First-principles data

PBE run on MgY4Ni (F-43m) finished: net spin moment = 0.0 μ_B/atom